DFT results

Within WC, a sheet of SnCdSe2 (+1.5% uniaxial strain along a shortest lattice vector) is found to have a calculated Eg of 1.27 eV.